Simulation summary

With HSE, we obtain for K on Al's site in InAl3As4 (P-43m) (an ordered alloy) a nearest-neighbour distance d_NN of K (neighbour: As), charge -2 of 2.94 Å and a displacement of K from the lattice site in charge state -2 of 0.78 Å. Calculations on K replacing Ga in Ga7AlAs8 (F-43m) (an ordered alloy, on the 24g site with 4 As neighbours at a mean 2.46 Å) with DD-RSH-CAM yield a nearest-neighbour distance d_NN of K (neighbour: As), charge 0 of 2.84 Å, a displacement of K from the lattice site in charge state 0 of 1.19 Å, a nearest-neighbour distance d_NN of K (neighbour: As), charge -1 of 2.84 Å, a displacement of K from the lattice site in charge state -1 of 1.04 Å, a nearest-neighbour distance d_NN of K (neighbour: As), charge -2 of 2.85 Å and a displacement of K from the lattice site in charge state -2 of 0.91 Å.